First-principles data

We ran DFT (r2SCAN) on AgSi$_{2}$As$_{3}$ [Cc] and found that its ΔH$_{f}$ is 0.0 eV atom⁻¹.
When GaGeS$_{3}$ [P$\bar{3}$1m] is calculated with r²SCAN+D3(BJ), the ΔH$_{f}$ is -0.5 eV atom⁻¹.
When pyrite-type PdN$_{2}$ [Pa$\bar{3}$] is calculated with hybrid DFT (HSE06), the calculated widest band gap in the vicinity of the Fermi level is 0.905 eV and the calculated energy gap between occupied and unoccupied states is 0.905 eV.
When the (100) surface plane of SrSeO$_{3}$ [Pnma] (18.7 Å film) is calculated with DFT (LDA) (remark: doubtful: it includes the strain energy of another functional's geometry), the surface energy per unit area is 0.4 J/m².
When the (11$\bar{2}$0) surface plane of MgCd$_{4}$S$_{3}$Se$_{2}$ [R3m] (6.3 Å film) is calculated with DFT-PBEsol, the ionization potential is 5.8 eV.
When the (111) surface plane of MnSb$_{2}$ [Pa$\bar{3}$] (11.2 Å film) is calculated with DFT (r2SCAN), the magnetic moment is 1.1 μ_B/atom.
When TiCo2Si [Fm-3m] is calculated with PBEsol+SOC, the magnetic moment is 0.5 μ_B/atom. Experimentally, TiCo2Si (Fm-3m) has a saturation moment per atom of 0.49 μB (L2_1).
When AlB$_{2}$ [P6/mmm] is calculated with hybrid DFT (HSE06), the DOS near E$_{F}$ (about ±0.4 eV) is 0.111 states/eV per atom.
We ran DFT-PBEsol on the neutral zinc vacancy (5-fold site) in Ca$_{2}$Zn$_{3}$GaGe$_{4}$ [P$\bar{4}$m2] (30-atom cell) and found that its DOS near E$_{F}$ (about ±0.4 eV) is 0.284 states/eV per atom.
We ran DFT-PBEsol on the (11-20) surface of Sr2MgZn [R3m] (9.5 Å film) and found that its surface energy per unit area is 0.6 J/m².
We ran hybrid DFT (HSE06) on the (100) surface plane of Mg$_{5}$In$_{2}$Ga [I4/mmm] (4.5 Å film) and found that its workfunction is 3.8 eV.
We ran DFT (r2SCAN) on tin at the silicon position (site 2 of 2) in β-B$_{3}$Si (1 in 8) and found that its substitution energy is 1.1 eV.
When Rh$_{2}$NiGe [Fm$\bar{3}$m] is calculated with r²SCAN+rVV10, the DOS near E$_{F}$ (about ±0.4 eV) is 0.876 states/eV per atom, the spin polarization near E$_{F}$ is -65.68 % and the largest on-site spin moment is 0.824 Bohr magnetons.
We ran vdW-DF3-opt1 on boron at the carbon position in La$_{2}$Ru$_{2}$CGe$_{2}$ [C2/m] (1 in 4) (remark: doubtful: it includes the strain energy of another functional's geometry) and found that its substitution energy is -0.1 eV.
We ran hybrid DFT (HSE06) on the (100) surface of PbHg4Se5 [Imm2] (8.8 Å film) and found that its average nearest-neighbour interatomic distance is 2.634 Å, its slab thickness d between the centres of the outermost atoms is 7.085 Å and its separation of the closest pair of atoms is 2.589 Å.
We ran DFT-PBEsol on a lithium substitutional (14-fold site) in Cr [Pm$\bar{3}$n] (1 in 32) and found that its substitution energy is 2.2 eV.